{"formula": "ordered CdBeS₁.₅Te₀.₅", "sg": "P3m1", "xc": "r2SCAN+D3(BJ)", "remark": "doubtful: it includes the strain energy of another functional's geometry", "ΔEf [eV per atom]": -0.70}
{"formula": "Pt3PdSi2", "sg": "Amm2", "xc": "DFT (LDA)", "remark": "doubtful: it includes the strain energy of another functional's geometry", "ΔEf [eV per atom]": -0.70}
{"formula": "Cd5MgS2Se4", "sg": "P3m1", "xc": "r2SCAN+D3(BJ)", "remark": "doubtful: it includes the strain energy of another functional's geometry", "ΔEf [eV per atom]": -0.87}
{"formula": "Pt₃In₇", "sg": "Im-3m", "xc": "PW91", "remark": "doubtful: it includes the strain energy of another functional's geometry", "ΔEf [eV per atom]": -0.39}